Computed values

rhombohedral ordered TlHg0.5Zn0.5F3 (space group R-3) / DFT (r2SCAN) / formation energy -2.0 eV per atom
monoclinic P2O5 (space group Cm) / r2SCAN+rVV10 / density 2.96 g/cm³ / energy above competing phases 47 meV/atom / cohesive energy 5.16 eV/atom; vs measured: P2O5 (M (rhombohedral), R3c): density 2.331 g/cm³ (195 K, gas volumetry); P2O5 (hexagonal, R3c): cohesive energy 4.9512 eV per atom (0 K)
WMoS4 (space group Pm) / r2SCAN+rVV10 / volume 18 Å³ per atom
monoclinic Rb2Tl2Al3F13 (space group C2/m) / r2SCAN+rVV10 / magnetic moment 0.0 μB per atom